Simulation summary

Q: What does r2SCAN ΔSCF on r2SCAN+rVV10 geometries give for a surface Ni atom (bonded to 4 Si, and to Si of the adsorbate; level with the adsorbate-free surface's top heavy atom) beside reacted Si2Cl6 (split into Cl4Si2 (on Ni and Si) and 2 × Cl (on Si)) on bare NiSi(010), in the setting Pnma, whose b is the shortest axis (coverage 0.89 per nm²) (remark: its lab check passed, but had no case like this; the thin slab distorts; the surface is metastable, as it has a lower form; other products may be lower)?
A: The core-level Ni 2p3/2 binding-energy shift (relative to the substrate's own line) is -0.02 eV, the initial-state part of the Ni 2p3/2 shift (relative to the substrate's own line) is -0.04 eV and the final-state (screening) part of the Ni 2p3/2 shift (relative to the substrate's own line) is 0.02 eV.

Q: What does r2SCAN+rVV10 give for a tetragonal P4mm BaTiO₃(001) ferroelectric capacitor with Pt(001) electrodes under short-circuit boundary conditions (25 cation planes thick, ending in TiO2, fcc Pt strained to fit the film, abrupt single-domain model) (remark: not checked against measurements; carriers spilled into the film in r2SCAN+rVV10, so barriers and fields reflect a pinned band edge, not the interface)?
A: The out-of-plane zero-field polarization of the structure in the film's middle is 29.2 μC/cm² and the electric displacement field in the film's middle is 28.5 μC/cm².

Task: estimate the RPBE//rev-vdW-DF2 result for *Ru(OH) → *RuO + *H over Ru(0001).
Answer: activation barrier from the adsorbed reactant 1.55 eV

Task: estimate the harmonic transition-state theory on rev-vdW-DF2 result for CH₃CCCCH₃* → CH₃CCCCH₂* + H* on Al/Rh-terminated RhAl(110) (remark: this method missed its lab check on barriers).
Answer: log10 of the forward rate constant in s⁻¹ (200 °C) 6.1, log10 of the forward rate constant in s⁻¹ (300 °C) 7.3, log10 of the forward rate constant in s⁻¹ (400 °C) 8.1 and log10 of the backward rate constant in s⁻¹ (300 °C, per site at unit coverages) 5.3

Q: What does optB88-vdW//rev-vdW-DF2 give for the reaction SiC* → C* + Si* on Al-terminated RuAl(100) (remark: not checked against measurements)?
A: The reaction energy (each species adsorbed separately) is 0.25 eV.

Q: What does HSE06 give for the silicon–fluorine complex (Si_In–F_O) in bixbyite indium sesquioxide (minimum-energy configuration at every charge state) (remark: not checked against measurements)?
A: The relaxation volume (charge +2, Fermi level at the valence band top) is -6.2 Å³, the relaxation volume (charge +2, Fermi level at the conduction band bottom) is 5.7 Å³, the slope of the formation energy with tensile biaxial strain in the (001) plane (charge +2, Fermi level at the valence band top, minimum over orientations) is 26 meV/%, the slope of the formation energy with tensile biaxial strain in the (001) plane (charge +2, Fermi level at the valence band top, maximum over orientations) is 92 meV/%, the slope of the formation energy with tensile strain under uniaxial stress along [110] (charge +2, Fermi level at the valence band top, minimum over orientations) is -4 meV/% and the slope of the formation energy with tensile strain under uniaxial stress along [110] (charge +2, Fermi level at the valence band top, maximum over orientations) is 65 meV/%.

Task: estimate the HSE06 ΔSCF result for an O atom (bonded to 2 Al at 1.75 to 1.77 Å with an angle of 110°; 4.8 Å into the amorphous Al2O3 from the interface) in a stack of amorphous HfO₂ film on amorphous Al₂O₃ (remark: atoms' shifts narrowly missed their lab check; one small model of the interface; the band offset between the layers probably has the wrong sign).
Answer: core-level O 1s binding-energy shift (relative to the mean line inside the amorphous HfO2) 0.33 eV

Q: What does r2SCAN on r2SCAN+rVV10 geometries give for an O atom (in C5MoO5; bonded to C; one of 5 alike) of reacted Mo(CO)6 (split into C5MoO5 (on Co and Si) and CO (on Co)) on bare CoSi2(111), ending in a Si-Co-Si trilayer (coverage 0.91 per nm²) (remark: other products may be lower; a charge-transfer final state, so the main line may lie higher)?
A: The Bader charge of O (with the core hole, counting its charge) is -0.71 e and the adsorbate's gain of Bader electrons with the core hole (which overstates the charge transfer) is 0.75.